Calculated properties

At the HSE06 level, Fe incorporated on the Cd sublattice in tetragonal ordered CdSe0.5S0.5 [P-4m2, No. 115] shows a donor level (0/+) above E_v of 0.49 eV and a donor level (0/+) below E_c of 1.27 eV.

According to HSE06, H at an interstitial site in tetragonal Ag2AlBSe4 [I-4, No. 82] has a transition level (−/+) above E_v of 0.97 eV and a transition level (−/+) below E_c of 1.39 eV.